Computed values

Within GGA-PBE, CsKF2 [R-3m] (on the lattice of CsAgF2) (remark: doubtful) is found to have a hole mass (harmonic mean over directions) of 2.881 m_e.
Ga2PBr [P-6m2] was studied in GGA-PBE, where its hole mass (harmonic mean over directions) equals 0.867 m_e.
Within GGA-PBEsol, ordered CuIn0.5Al0.5O2 [C2/m] (biaxially strained by +0.5% in the (010) plane) (remark: doubtful) is found to have a hole mass (harmonic mean over directions) of 3.284 m_e.
Within LDA, MgCd2ZnTe4 [P3m1] is found to have a hole mass (harmonic mean over directions) of 0.224 m_e.
Ge3N4 [I-43d] was studied in GGA-PBE (remark: doubtful), where its hole mass (harmonic mean over directions) equals 1.534 m_e.
YGaAl4N6 [Cm] was studied in GGA-PBEsol (remark: doubtful), where its hole mass (harmonic mean over directions) equals 4.650 m_e.
H4AsF [P63mc] was studied in GGA-PBE (remark: doubtful), where its hole mass (harmonic mean over directions) equals 4.268 m_e.
Mg2ZrO4 [Fd-3m] was studied in WC, where its hole mass (harmonic mean over directions) equals 1.753 m_e.
Within LDA, RbCs3BrICl2 [P4/mmm] (remark: doubtful) is found to have a hole mass (harmonic mean over directions) of 0.814 m_e.
CsSrBr3 [P1] was studied in GLLB-SC (remark: doubtful), where its hole mass (harmonic mean over directions) equals 2.055 m_e.
HfPtS4 [P2/m] (biaxially strained by -0.8% in the (001) plane) was studied in PBE+D3(BJ) (remark: doubtful), where its hole mass (harmonic mean over directions) equals 0.582 m_e.
Ga8Te2Se3S3 [Cm] was studied in LDA, where its hole mass (harmonic mean over directions) equals 0.312 m_e.